Al(C2H5)F2 adsorbed on the Al/Co-terminated CoAl(110) surface by RPBE//rev-vdW-DF2 (remark: the same calculation in rev-vdW-DF2 missed its lab check) => E_ads (negative if bound) -0.92 eV, ΔEf [Al(s), CH4(g), HF(g), H2(g) reference] -1.87 eV
InGaZnO4 (P2/m), P on O's site, with its cations ordered, on the O site with 2 Ga + 2 Zn neighbours at a mean 2.03 Å, net spin 0 μB at charge +1 and 1 μB at charge 0, in a metastable form at charge +1 by HISS + one-dimensional multiphonon theory with HSE06 coupling (remark: one charge is never the lowest (negative U); one vibration describes it poorly; from an extrapolated curve; other routes probably dominate; such values missed their lab check badly, and real capture can be far faster) => direct multiphonon electron capture cross-section at 300 K, charge state +1 9.3e-22 cm²